alpha-Al2O3, Rh-on-Al substitution (RhAl) by DFT-HSE06 => ε(2+/+) − Ev 0.30 eV, Ec − ε(2+/+) 7.79 eV, ε(+/0) − Ev 1.55 eV, Ec − ε(+/0) 6.55 eV, ε(0/−) − Ev 5.38 eV, Ec − ε(0/−) 2.72 eV
ThK2SeS2 (No. 12), Th vacancy (VTh) by r²SCAN+rVV10 with HSE06 band edges (remark: further charges may be stable) => ε(3−/4−) − Ev 2.28 eV, Ec − ε(3−/4−) 1.39 eV
Pb3Zr5Se (0001) (No. 193), terminated by a half layer of Zr2Se, with Zr3Pb3 beneath by DFT-r2SCAN => work function 3.52 eV
KCaN3H6 (100) (No. 14), terminated by a half layer of H, with a half layer of H and N beneath by DFT-r2SCAN => H surface-atom displacement along the outward normal, referenced to the slab center -0.07 Å
La2SiO5 (P21/c), As on Si's site by DFT-HSE06 => ε(+/−) − Ev 3.57 eV, Ec − ε(+/−) 2.66 eV, ε(−/3−) − Ev 4.90 eV, Ec − ε(−/3−) 1.34 eV
W2CuYbO8 (011) (No. 13), terminated by a half layer of O, with CuO beneath by DFT-r2SCAN => direction-averaged surface stress (tensile positive) -0.3 N/m
Cs2HgO2 (I4/mmm), (101) surface, ending in Cs over O by r²SCAN+rVV10 => surface formation energy 0.35 J m⁻²
ZnSnSbP (Cc), (010) surface, ending in Zn over P by r²SCAN+rVV10 => surface formation energy 0.81 J m⁻²
hexagonal BN (No. 194), migration of the P interstitial, charge state -1 by DFT-r2SCAN => migration energy barrier Em parallel to the (0 0 1) plane 0.58 eV
Gd3Nb0.7Sb0.3O7 (No. 63), random solid solution by DFT-r2SCAN (remark: The cell didn't keep the structure that is given, since the atoms of one kind of site moved 0.22 Å together, so its values are those of a distorted form) => mean Nb–O bond distance in the given structure 1.99 Å, mean Sb–O bond distance in the given structure 1.98 Å
hexagonal La2O3 (No. 164), complex formed by a Zr-on-La substitution and a Si-on-La substitution (ZrLa–SiLa) by DFT-HSE06 (remark: the host may rearrange around Si_La–Zr_La(+3)) => association energy (Fermi level at the host's own trapped hole's level, positive = bound) 0.47 eV
AlInCu2Se4 (No. 82), Sn-on-In substitution (SnIn) by r²SCAN with HSE06 band edges => spectral width of the emission at T = 300 K (h⁺ capture, initial q = 0) 0.29 eV
InGaZnO4 (P2/m), vacancy of Zn next to a vacancy of Zn, an ordered alloy by DFT-HSE06 (remark: v_Zn–v_Zn(0) can rearrange into a lower defect; v_Zn–v_Zn can rearrange into a lower defect; the host may rearrange around v_Zn(+1); a lower state of v_Zn(+1) may be missing) => association energy ((V_Zn-V_Zn)[0] from V_Zn[−] + V_Zn[+], positive = bound) 1.90 eV
KTP-type KSnO5P, O vacancy (VO), Wyckoff position 4a (0.24, 0.54, 0.68) by DFT-HSE06 => ε(2+/0) − Ev 2.41 eV, Ec − ε(2+/0) 2.77 eV, ε(0/−) − Ev 4.58 eV, Ec − ε(0/−) 0.60 eV, ε(−/2−) − Ev 4.69 eV, Ec − ε(−/2−) 0.50 eV
ZnHgSe2 (No. 122), interstitial Se (Se_i) by DFT-HSE06 => ε(2+/+) − Ev 0.40 eV, Ec − ε(2+/+) 0.60 eV, ε(+/0) − Ev 0.43 eV, Ec − ε(+/0) 0.57 eV
Pt2KS3 (No. 166), S vacancy (VS) by r²SCAN with HSE06 band edges => ε(2+/+) − Ev 0.21 eV, Ec − ε(2+/+) 1.90 eV, ε(+/0) − Ev 0.53 eV, Ec − ε(+/0) 1.59 eV, ε(0/−) − Ev 1.85 eV, Ec − ε(0/−) 0.26 eV
PdPoBr2 (No. 11) by r²SCAN+rVV10 => calculated monolayer energy gap 1.28 eV, calculated monolayer direct band gap 1.40 eV, calculated monolayer bandgap with SOC 1.11 eV
NpHg2KBr8 (No. 2) by r²SCAN+rVV10 => magnetic moment 0.33 Bohr magnetons per atom
In2Cu2PdNiZr2 (100) (No. 115), ZrPdCuIn-terminated, with ZrNiCuIn beneath by DFT-r2SCAN => work function 4.22 eV
AuNa2Sb (No. 63), Au vacancy (VAu), at the allowed chemical potentials that minimize its formation energy by r²SCAN+rVV10 with HSE06 band edges => defect formation energy of the 0 charge state for EF at the valence band edge 1.26 eV, defect formation energy of the -1 charge state for EF at the valence band edge 1.43 eV
Bi2O6Se (111) (No. 68), O-terminated, with 2 Bi beneath, from the bulk band edges by DFT-r2SCAN => ionization energy 6.42 eV
Ga2SrO4 (No. 4), Si-on-Ga substitution (SiGa), Wyckoff position 2a (0.22, 0.67, 0.72) by DFT-HSE06 => ε(+/0) − Ev 4.75 eV, Ec − ε(+/0) 0.06 eV
AlGaP2 (No. 122), Ga vacancy (VGa), at the allowed chemical potentials that minimize its formation energy by r²SCAN with HSE06 band edges (remark: further charges may be stable) => defect formation energy of the -3 charge state for EF at the valence band edge 7.54 eV
zinc-blende CdTe (F-43m), Na on Cd's site next to interstitial H by DFT-HSE06 (remark: shallow levels aren't counted) => q (only stable state) 0 e
VYO4 (010) (No. 63), terminated by a half layer of Y, with 2 O beneath, from the bulk band edges by DFT-HSE06 => ionization energy 7.91 eV
ScSiSe3 (R-3), I on Se's site by DFT-HSE06 => ε(+/0) − Ev 1.92 eV, Ec − ε(+/0) 0.11 eV
GaTeCl (No. 58), Te vacancy (VTe) by DD-RSH-CAM (remark: further charges may be stable) => ε(2+/0) − Ev 1.27 eV, Ec − ε(2+/0) 2.33 eV, ε(0/2−) − Ev 2.79 eV, Ec − ε(0/2−) 0.81 eV
α-SnO, complex formed by an Y-on-Sn substitution and a F-on-O substitution (YSn–FO) by DFT-HSE06 (remark: F_O–Y_Sn(0) has rearranged away from the named sites) => metastable ε(+/0) − Ev 0.23 eV, metastable Ec − ε(+/0) 0.39 eV
HfTe3 (No. 11), Hf–Te exchange defect, charge: 0 by r²SCAN+rVV10 (remark: ends as another defect, in which an exchanged atom lies far from the site that it was given) => defect formation energy E_form of a closely spaced antisite pair 2.66 eV
TaLaO4 (010) (No. 15), terminated by 2 O, with La beneath by DFT-r2SCAN => surface formation energy 0.69 J m⁻²
AcCl3 (No. 176), Se-on-Cl substitution (SeCl), at the allowed chemical potentials that minimize its formation energy by r²SCAN+rVV10 with HSE06 band edges (remark: further charges may be stable) => defect formation energy of the +3 charge state for EF at the valence band edge -3.01 eV, defect formation energy of the +2 charge state for EF at the valence band edge -1.94 eV, defect formation energy of the +1 charge state for EF at the valence band edge -0.45 eV, defect formation energy of the 0 charge state for EF at the valence band edge 1.43 eV, defect formation energy of the -1 charge state for EF at the valence band edge 4.19 eV
Sm2C3N6 (100) (No. 12), N-terminated, with C beneath by DFT-r2SCAN (remark: 4f levels left out) => calculated surface bandgap Eg 2.56 eV